| Compound | Case | Functional | Remark | Result |
|---|---|---|---|---|
| Mo(110), with half a layer of O in threefold hollows (2×1) | Cl atom (bonded to Hf, and to Mo of the surface) of intact adsorbed HfCp2Cl2, coverage 0.89 per nm² | RPBE ΔSCF on r2SCAN+rVV10 geometries | not checked against measurements | core-level Cl 2p3/2 binding-energy shift (relative to Cl bonded to Hf in gaseous HfCp2Cl2, after adding the adsorbate-free surface's work function) -0.42 eV |
| Si(110), with one H on each top Si atom | Cl atom (bonded to Si of the surface) of reacted ClF3 (split into Cl (on Si) and 3 × F (on Si)), coverage 0.80 per nm² | r2SCAN ΔSCF on r2SCAN+rVV10 geometries | not checked against measurements; other products may be lower | Cl 2p3/2 chemical shift referenced to the chlorine atom bonded to 3 F in the free ClF3 molecule -9.07 eV; initial-state part of BE(Cl 2p3/2) − BE(2p3/2 of Cl bonded to 3 F in ClF3 gas) -6.06 eV; screening term in ΔEB(Cl 2p3/2) relative to Cl bound to 3 F in ClF3(g) -3.01 eV |
| adsorbate-free Cu(100) | Cl atom (bonded to 4 Cu of the surface) of adsorbed atomic Cl, adsorbate coverage of 0.99 per nm² | RPBE ΔSCF on r2SCAN+rVV10 geometries | not checked against measurements | ΔBE(Cl 2p3/2) vs. Cl bonded to H in HCl(g) (adsorbate-free surface work function Φ added) -4.27 eV |
| adsorbate-free W(110) | Cl atom (bonded to Si, and to W of the surface; one of 4 alike) of intact adsorbed Si2Cl6, adsorbate coverage of 0.88 per nm² | RPBE ΔSCF on r2SCAN+rVV10 geometries | not checked against measurements; at best metastable, as a reacted form is lower | ΔBE(Cl 2p3/2) vs. Cl bonded to Si in Si2Cl6(g) (adsorbate-free surface work function Φ added) -1.23 eV |
| clean (110)-oriented RuAl surface | Cl atom (bonded to Nb, and to Ru of the surface; one of 4 alike) of intact adsorbed NbCl5, adsorbate coverage of 1.00 per nm² | r2SCAN ΔSCF on r2SCAN+rVV10 geometries | not checked against measurements; at best metastable, as a reacted form is lower | ΔEB(Cl 2p3/2) + Φ(adsorbate-free surface), relative to the average over 5 Cl bonded to Nb in gaseous NbCl5 -2.55 eV; initial-state part of the Cl 2p3/2 shift (relative to Cl bonded to Nb in gaseous NbCl5, a mean over 5 such atoms, after adding the adsorbate-free surface's work function) -0.21 eV; final-state (screening) part of the Cl 2p3/2 shift (relative to Cl bonded to Nb in gaseous NbCl5, a mean over 5 such atoms, after adding the adsorbate-free surface's work function) -2.34 eV |
| amorphous SiO2 with 4.1 OH per nm² | Cl atom (in ClP; bonded to P) of the adsorbed product of the step O-H* + O-PCl2* → (O)2PCl* + HCl (earlier: PCl3 binds at O-H and loses Cl as HCl), coverage 0.69 per nm² | r2SCAN ΔSCF on r2SCAN+rVV10 geometries | not checked against measurements; one small patch, and a learned potential made the glass; the surface is metastable, as it has a lower form; the product may have lower forms | Cl 2p3/2 BE shift (reference: Cl attached to P in PCl3 vapor) -1.02 eV; Cl 2p3/2 BE shift, initial-state part (reference: Cl bonded to P in gas-phase PCl3) -0.28 eV; core-hole screening part of the Cl 2p3/2 CLS relative to Cl bonded to P in an isolated PCl3 molecule -0.74 eV |
| clean m-ZrO2(-111) | Cl atom (bonded to Si, and to Zr of the surface; Cl-Si 2.20 Å, Cl-surface Zr 2.71 Å) of intact adsorbed SiHCl3, adsorbate coverage of 0.75 per nm² | HSE06 ΔSCF on r2SCAN+rVV10 geometries | not checked against measurements; at best metastable, as a reacted form is lower | Cl 2p3/2 BE shift (reference: Cl attached to Si in SiHCl3 vapor) -2.05 eV |
| H/Si0.5Ge0.5(100)-(2×1) with two H per dimer, one on each atom | Cl atom (in BCl2; bonded to B; one of 2 alike) of the adsorbed product of the step Si-H* + BCl3 → Si-BCl2* + HCl, adsorbate coverage of 0.82 per nm² | PBEsol ΔSCF on r2SCAN+rVV10 geometries | not checked against measurements; one random arrangement of the alloy; the product may have lower forms | Cl 2p3/2 BE shift (reference: Cl attached to B in BCl3 vapor) -2.32 eV |